Calculated properties

[r²SCAN] Ba2C19Mg7Sc8Zr16 (#166): volume = 17.8 Å³ per atom
[r²SCAN] C4Sn2Ta5 (#164): shear modulus = 46 GPa, Young's modulus = 118 GPa
[r2SCAN+rVV10] ordered In0.8Al0.2As (#160): volume = 27.0 Å³ per atom
[PBEsol] Cs2Rh3RuSb4 (#21): energy of formation = -0.41 eV per atom
[r²SCAN] Al13Hf2NaSiTa2 (#129): energy of formation = -0.35 eV per atom
[r2SCAN+U] NaCa3CeV3O13 (P1): shear modulus = 35 GPa, Young's modulus = 90 GPa
[r²SCAN] Al4Ge3Ru8Si3 (#99): shear modulus = 114 GPa, Young's modulus = 289 GPa
[r²SCAN] Be4NaNbO7 (#186), neutral vacancy on the Nb sublattice: change of the net moment by a vacancy = 1 μB
[the study of adsorption in HSE06+D4 (starting from r2SCAN's structures)] PPt12Si5 (#123), (001)-oriented surface: adsorption energy of H by HSE06+D4 = -0.53 eV, adsorption energy of S by HSE06+D4 = -0.57 eV, adsorption energy of H less that of S by HSE06+D4 = 0.03 eV
[r2SCAN+U] Ni5O8 (#152): largest atomic moment = 1.61 μB, magnetisation = 0.00 T, lead of parallel spins over the best other order = -15 meV per magnetic atom
[r2SCAN+rVV10] CaI12PtTb6 (#148) (remark: 4f moments left out): net moment = 0.00 μB per atom
[r2SCAN+rVV10] Cs6OSn (#12): bulk modulus = 4 GPa
[HSE06] CoMnO6Y2 (#14): calculated least direct gap = 1.89 eV, density = 6.02 g/cm³, energy above competing phases = 59 meV/atom
[r²SCAN] Be5Al6Ge5As16 (P-4): electronic permittivity by r2SCAN = 10.52
[r2SCAN+rVV10] BiInTe2 (#166): shear modulus = 24 GPa, Young's modulus = 60 GPa
[r²SCAN] N4NaV3 (#164), (01-12)-oriented surface: surface energy = 0.89 J/m²
[r²SCAN] Ag3In4O8 (#10): energy of formation = -1.19 eV per atom
[r²SCAN] In2Na3O12V3 (#230): shear modulus = 37 GPa, Young's modulus = 96 GPa
[r²SCAN] C2PbSi (#160): energy of formation = 0.83 eV per atom
[r²SCAN] InNa26Nb7O32 (#1): shear modulus = 36 GPa, Young's modulus = 92 GPa
[r2SCAN+U (on a learned potential's structures, which DFT didn't relax again where its forces were small, with any size correction from that potential's own relaxations)] Fe6O32Ti6Zn11 (#146) (remark: here with no correction for the supercell's size): migration barrier for interstitial Cu along the easiest path = 1.82 eV
[HSE06] Hf3SnO8 (P-1): calculated least direct gap = 4.99 eV, calculated band gap with spin-orbit coupling = 5.00 eV
[r²SCAN] LaO6SbW (#29): volume = 15.3 Å³ per atom
[a learned potential, on a structure that the potential relaxed and DFT didn't] Ba6Pt5Te16 (C2/m): volume by a learned potential, on a structure that it relaxed and DFT didn't = 32.68 Å³ per atom, formation energy by a learned potential, on a structure that it relaxed and DFT didn't = -1.060 eV per atom, energy above rivals by a learned potential, on a structure that it relaxed and DFT didn't = 102 meV per atom